r²SCAN run on amorphous indium-gallium oxide (3:1 In:Ga), O atom (of those within 4 Å) whose 1s level changes most at an O vacancy (charge +2) (remark: such values missed their lab check; a learned potential made the glass; some sites include a lasting rearrangement of the glass) finished: size of the quadrupole coupling C_Q of ¹⁷O (mean over the 4 sites where it's bonded to 4 In) = 3.07 MHz
RPBE run on PH3 adsorbed on the bare (111) facet of Rh, molecular adsorbate, areal density 1.01 nm⁻² (remark: at best metastable, as a reacted form is lower in r2SCAN+rVV10) finished: shortest bond from adsorbate P to surface Rh = 2.23 Å
r2SCAN+rVV10 on rescaled rev-vdW-DF2 geometries run on substitutional F on one Si site 4.5 Å below the Si-terminated CoSi2(111) surface, optimized geometry has F off its nominal site (remark: the same calculation in rev-vdW-DF2 missed its lab check on pure metals; the thin clean slab is slightly more stable with its upper planes slid) finished: substitution energy (F taken from gaseous HF minus ½ H2, Si returned to solid Si) = 2.94 eV, segregation energy (from the like site 6.1 Å deep, negative if this site is favored) = -0.19 eV
PBEsol on r2SCAN geometries run on substitutional copper on an titanium site in a-Ru50Ti50, sample mean, one value per site (remark: the same calculation in r2SCAN missed its lab check; a learned potential made the glass; only 1 site gave a value; sites were chosen for an easy hop of the host's atom) finished: activation energy of the vacancy hop relative to Ti's own (barrier difference less binding) = -0.01 eV
transition-state theory with Eckart tunneling on PW6B95-D3(BJ)//ωB97X-D3(BJ) run on gas-phase reaction HfCpCl3 + C6H5OH → Hf(OC6H5)Cl3 + CpH, second reactant: a molecular model of a phenolic hydroxyl; surface modeled: an oxidised carbon mask, or a resist (remark: not checked against measurements) finished: log10 of the rate constant in cm³ molecule⁻¹ s⁻¹ (100 °C, high-pressure limit) = -27.7, log10 of the rate constant in cm³ molecule⁻¹ s⁻¹ (200 °C, high-pressure limit) = -25.3, log10 of the rate constant in cm³ molecule⁻¹ s⁻¹ (300 °C, high-pressure limit) = -23.7, log10 of the rate constant in cm³ molecule⁻¹ s⁻¹ (400 °C, high-pressure limit) = -22.5
r2SCAN+rVV10 run on α-quartz SiO2(0001) with 9.7 geminal silanols per nm², band of the Si-O stretch of OH bonded to Si (the higher in wavenumber of 2 such; one mode per cell), slab model with a cell area of 1.4 nm² (remark: such values missed their lab check in r2SCAN+rVV10) finished: harmonic wavenumber = 949 cm-1, harmonic wavenumber with D in place of H = 946 cm-1
HSE06 run on monoclinic ZrO2 [P21/c], Ba_Zr finished: lowest stable charge = -2 e
r2SCAN + a Boltzmann size-effect model run on 6R-CaSi2, J ⟂ [11-20] within the (0001) surface plane, single crystal, Fuchs-Sondheimer-type diffuse surfaces with p = 0 (remark: not checked against measurements; its bulk resistivity comes from a calculation that missed its lab check) finished: square-wire resistivity at 295 K (5 nm wide) = 84.9 μΩ cm, square-wire resistivity at 295 K (10 nm wide) = 56.4 μΩ cm, square-wire resistivity at 295 K (20 nm wide) = 41.6 μΩ cm